rhombohedral Ga7As4Sb3 (R3m) | PBEsol | min. optical phonon freq. at Γ (imag. as negative) 28.96 cm^-1
tetragonal V3Sn (P4/mmm) | PBEsol | ΔEf -0.07 eV/atom; vs lab value: V3Sn (cubic, Pm-3n): formation enthalpy = -66.9 kJ/mol (298 K)
rhombohedral Lu2Sc3In2N7 (R3m) | PBEsol | C13 98.31 GPa | C33 373.3 GPa | C44 103.2 GPa | Hill-averaged Poisson ratio 0.240 | isotropic aggregate VP 6.708 km s⁻¹ | polycrystalline shear wave velocity 3.922 km s⁻¹
HfPdIn (P63/mmc) | r²SCAN | lattice parameter along the a axis 4.705 Å | unit cell dimension c 5.867 Å | ρ 11.80 g/cm³ | ⟨dNN⟩ 2.789 Å
Cd3ZnS4 (I-42m) | Stillinger-Weber (force field) (remark: without LO-TO splitting) | top zone-centre optical mode 426 cm^-1
trigonal CsKBiF6 (P3m1) | r²SCAN+D3(BJ) | theoretical energy gap 0.00 eV
tetragonal La2CoCuC (P4/mmm) | HISS | theoretical energy gap 0.00 eV
hexagonal RuAg3 (P-6m2) | r²SCAN+SOC (remark: doubtful) | total magnetic moment per atom 0.33 μ_B/atom